Crystal & Space group & Method & Remark & Result \\
\hline
tetragonal Na2TaNbO6 & P4/mmm, No. 123 & PBE & doubtful & electron effective mass 0.39 electron masses \\
B1 SiC & - & r²SCAN+D4 & - & density of states within about 0.2 eV of the Fermi level 0.090 states/eV per atom; energy relative to the P63mc structure 811.1 meV/atom \\